DFT results

[PET-OMat-S (machine-learned potential)] tetragonal KCoO2 in P4/nmm, no. 129, (001) biaxial strain, ε = -1% (remark: not the ground state; without LO-TO splitting): highest zone-center phonon = 741 cm⁻¹
[SOGGA] rock-salt InN in Fm-3m, -2.4% biaxial strain in the (110) plane: lowest optical phonon at the zone centre (negative if imaginary) = 285.2 cm⁻¹
[DD-r2SCANH+SOC] orthorhombic BaBi2S4 in Cmcm, no. 63, in the SrBi2S4 lattice: theoretical smallest direct gap = 0.828 eV
[r²SCAN] α-copper indium diselenide, under 1 GPa (remark: doubtful: the gap is so narrow that the bands may be crossed or inverted): theoretical smallest direct gap = 0.073 eV; vs experiment: CuInSe2 (chalcopyrite, I-42d) at ambient pressure: band gap = 1.0 eV (298 K)
[r²SCAN] tetragonal ZnNbPt2 in P4/mmm, no. 123, in the MgNbPt2 lattice (remark: without LO-TO splitting): highest zone-center phonon = 213 cm⁻¹
[SevenNet-l3i5+D3(BJ) (machine-learned potential)] NaAcSbH in P-6m2, +2% uniaxial strain along [0001], other dimensions held: uniaxial stress, positive in tension = 1.922 GPa
[HSE] FrGaO2 in I-42d, -1.2% biaxial strain in the (001) plane: theoretical smallest direct gap = 4.572 eV
[WC] monoclinic Rb3NaAuICl2 in Pm, no. 6: theoretical smallest direct gap = 3.247 eV